Calculated properties

At the GGA-PBEsol level, Pb replacing Ga (PbGa) in Ga₂Se₂Te (I4₁md, No. 109) (substitution level 1/12) shows a net spin moment of the cell of 1 μB and a largest spin moment on one atom of 0.186 μB.
At the GGA-PBEsol level, Zn substituting for Cu in RuNi2Cu (Cm) (1 in 9) (remark: doubtful) shows a net spin moment of the cell of 6.374 μB.
At the LDA+U level, Cd replacing vanadium (Cd_{V}) in α-trizinc divanadate (substitution level 1/4) (remark: doubtful: the moment doesn't fit the electron count, so bands are partly filled on this k-mesh) shows a net spin moment of the cell of 2.5 μB and a largest spin moment on one atom of 0.705 μB.
At the AM05 level, Tl substituting for Cd in CdAl2SnO6 (R3) (1 in 7) (remark: doubtful: the moment doesn't fit the electron count, so bands are partly filled on this k-mesh) shows a net spin moment of the cell of 0.749 μB and a largest spin moment on one atom of 0.253 μB.
At the GGA-PBEsol level, N replacing O (NO) in NaGaGeO₄ (I4̄, No. 82) (substitution level 1/20) shows a net spin moment of the cell of 1 μB and a largest spin moment on one atom of 0.656 μB.
At the rVV10 level, Ge replacing Ga (GeGa) (site 5 of 7) in ordered Ga₀.₈₇₅Al₀.₁₂₅Te₀.₅Se₀.₅ (P3m1, No. 156) (substitution level 1/21) (remark: doubtful) shows a net spin moment of the cell of 0.305 μB and a largest spin moment on one atom of 0.037 μB.
At the GGA-PBEsol level, In replacing Mg (InMg) (site 1 of 2) in Mg₂PbMnO₆ (R3, No. 146) (substitution level 1/8) (remark: doubtful) shows a net spin moment of the cell of 11.07 μB.
According to r²SCAN+rVV10, Co substituting for Ag in Ag2MnSnS4 (I-42m) (1 in 8) has a net spin moment of the cell of 22.03 μB and a largest spin moment on one atom of 4.298 μB.
According to r²SCAN, In replacing Pb (InPb) in Tl₂Pb₂Se₃ (P1̄, No. 2) (substitution level 1/8) (remark: doubtful) has a net spin moment of the cell of 0.999 μB.
At the GGA-PBEsol level, Ge replacing Al (GeAl) in MnIr₃Al₂ (P3̄m1, No. 164) (substitution level 1/12) (remark: doubtful) shows a net spin moment of the cell of 25.11 μB.
At the r²SCAN level, Hf substituting for Sn in Sn2TiO4 (P42/mbc) (1 in 8) shows a net spin moment of the cell of 2 μB and a largest spin moment on one atom of 0.390 μB.
According to BLYP, Zn replacing W (ZnW) in tetragonal tungstia (P4/ncc, No. 130) (substitution level 1/8) (remark: doubtful: a missing or small moment may come from starting with too little spin, or none) has a net spin moment of the cell of 0.000 μB and a largest spin moment on one atom of 0.000 μB.
According to BEEF-vdW, Sb replacing Co (SbCo) in cobalt metaborate (CoB₂O₄) (C2/c, No. 15) (25% Sb substitution) (remark: not the ground state) has a net spin moment of the cell of 8 μB and a largest spin moment on one atom of 2.448 μB.
According to GGA-PBEsol, O replacing Cl (OCl) in Rb₂AgCoCl₆ (Fm3̄m, No. 225) (substitution level 1/24) has a net spin moment of the cell of 3 μB and a largest spin moment on one atom of 1.831 μB.
According to GGA-PBEsol, Mn replacing Si (MnSi) in Si₂CN₄ (Aea2, No. 41) (25% Mn substitution) has a net spin moment of the cell of 3 μB.
According to HSEsol, Cr replacing Nb (CrNb) (next to 6 S) in Nb₂Pt₃S₆Se₄ (P3m1, No. 156) (substitution level 1/6) (remark: doubtful) has a net spin moment of the cell of 2.111 μB.